compound; space group; case; functional; remark; result
HfTi3Cu2; P4mm; neutral Hf-on-Cu antisite (13-fold site), 24-atom cell; HISS; -; density of states N(E) averaged over approximately EF ± 0.4 eV 0.577 states/eV per atom
Ca2PtNiN; P4/mmm; Sn(Pt) defect, 1 in 6; SG4; -; density of states N(E) averaged over approximately EF ± 0.4 eV 0.481 states/eV per atom
Ag3SiTe4; Pmn21; -; SG4; -; density of states N(E) averaged over approximately EF ± 0.4 eV 0.529 states/eV per atom
MgZrPdAg; F-43m; neutral Mg(Zr) defect, 32-atom cell; r2SCAN+D3(BJ); -; density of states N(E) averaged over approximately EF ± 0.4 eV 0.589 states/eV per atom
NbMo3Se8; P-6m2; -; TPSS; -; density of states N(E) averaged over approximately EF ± 0.4 eV 0.233 states/eV per atom
SrRhNiGa2; I-4m2; Pt(Rh) defect, 1 in 5; DFT-PBEsol; -; density of states N(E) averaged over approximately EF ± 0.4 eV 0.445 states/eV per atom
W3VS7Se; P3m1; Te substituting for Se, 1 in 4; DFT (LDA); -; "density of states N(E) averaged over approximately EF ± 0.4 eV 0.252 states/eV per atom; net magnetic moment of the simulation cell (spin only) 0.036 μB; maximum atom-resolved spin moment 0.008 μB"
Ta2RuPt; I4/mmm; neutral Pt(Ta) defect, 32-atom cell; DFT (r2SCAN); -; density of states N(E) averaged over approximately EF ± 0.4 eV 0.634 states/eV per atom
CsCl-type CoSi; Pm-3m; Pd(Co) defect, 1 in 16; N12; -; "density of states N(E) averaged over approximately EF ± 0.4 eV 0.731 states/eV per atom; spin polarization near the Fermi level -28.87 %; maximum atom-resolved spin moment 0.539 μB"
TaSnSSe3; P3m1; neutral Sn-on-S antisite, 24-atom cell; HSE06+D3(BJ); -; density of states N(E) averaged over approximately EF ± 0.4 eV 0.208 states/eV per atom
RhIn6; P4/mmm; Zn(In) defect (site 1 of 3), 8.33% Zn; DFT-PBEsol; -; density of states N(E) averaged over approximately EF ± 0.4 eV 0.397 states/eV per atom
MnFeAl2; I-4m2; -; DFT (r2SCAN); -; "density of states N(E) averaged over approximately EF ± 0.4 eV 0.494 states/eV per atom; spin polarization near the Fermi level -56.66 %; maximum atom-resolved spin moment 3.183 μB"
Hf2Nb4CN5; P3m1; neutral V(N) defect (site 1 of 5), 48-atom cell; DFT (r2SCAN); -; density of states N(E) averaged over approximately EF ± 0.4 eV 0.316 states/eV per atom
La2ZnN2; I4/mmm; -; HSE12; -; density of states N(E) averaged over approximately EF ± 0.4 eV 0.241 states/eV per atom
Zr5C2N3; I4/mmm; neutral C vacancy, 50-atom cell; hybrid DFT (HSE06); -; density of states N(E) averaged over approximately EF ± 0.4 eV 0.217 states/eV per atom
Y2Pt5Cu5; Pmmm; neutral H(i) defect, 24-atom cell; mBEEF; -; density of states N(E) averaged over approximately EF ± 0.4 eV 0.371 states/eV per atom
γ-TiAl; -; -; HSEsol; -; density of states N(E) averaged over approximately EF ± 0.4 eV 0.586 states/eV per atom
CoPt3Se6; R-3; -; vdW-DF-C09; -; density of states N(E) averaged over approximately EF ± 0.4 eV 0.539 states/eV per atom
W3Pd13; Amm2; -; hybrid DFT (HSE06); -; density of states N(E) averaged over approximately EF ± 0.4 eV 0.509 states/eV per atom
Y3AgIn5; P31m; neutral V(Y) defect, 27-atom cell; DFT-PBEsol; -; density of states N(E) averaged over approximately EF ± 0.4 eV 0.432 states/eV per atom
Li2HgHF6; C2/m; neutral F vacancy (next to 1 Hg and 2 Li), 30-atom cell; r2SCAN+SOC; -; density of states N(E) averaged over approximately EF ± 0.4 eV 0.187 states/eV per atom
Ra2CuPoO6; Fm-3m; neutral O vacancy, 40-atom cell; PBEsol+U; -; density of states N(E) averaged over approximately EF ± 0.4 eV 0.242 states/eV per atom
Cu2Ag3PdSn2; Pm; -; DFT (r2SCAN); -; "density of states N(E) averaged over approximately EF ± 0.4 eV 0.310 states/eV per atom; E_mix (ref. Cu3Ag3Sn2 and Ag3Pd3Sn2, both Pmm2) -11.40 meV atom⁻¹"
Zr2Mo3Si4; P21/c; neutral Mo vacancy (14-fold site), 36-atom cell; DFT (r2SCAN); -; density of states N(E) averaged over approximately EF ± 0.4 eV 0.499 states/eV per atom
Zr4AuGaN2; P-6m2; neutral Ga(Zr) defect (site 1 of 2), 32-atom cell; DFT (r2SCAN); -; density of states N(E) averaged over approximately EF ± 0.4 eV 0.443 states/eV per atom
ZrMoSeTe3; P3m1; I(Te) defect (site 3 of 3), 1 in 12; OFR2; -; density of states N(E) averaged over approximately EF ± 0.4 eV 0.399 states/eV per atom
La6RhP2S3; C2/m; -; hybrid DFT (HSE06); -; density of states N(E) averaged over approximately EF ± 0.4 eV 0.395 states/eV per atom
Ti2TaNbC4; R-3m; neutral Ti(Ta) defect, 32-atom cell; DFT (LDA); -; density of states N(E) averaged over approximately EF ± 0.4 eV 0.302 states/eV per atom
Ba2IrCuO6; I4/m; -; DFT-PBEsol; not the ground state; "density of states N(E) averaged over approximately EF ± 0.4 eV 0.563 states/eV per atom; spin polarization near the Fermi level 19.56 %; maximum atom-resolved spin moment 1.024 μB"
SrMoNiP2; I-4m2; neutral V(P) defect, 25-atom cell; r2SCAN+rVV10+SOC; -; density of states N(E) averaged over approximately EF ± 0.4 eV 0.571 states/eV per atom
CsCl-type RhIn; -; Ni(Rh) defect, 6.25% Ni; HSE12s; -; density of states N(E) averaged over approximately EF ± 0.4 eV 0.408 states/eV per atom
LaTi2Ir2; I4/mmm; neutral Ti interstitial, 25-atom cell; hybrid DFT (HSE06); -; density of states N(E) averaged over approximately EF ± 0.4 eV 0.614 states/eV per atom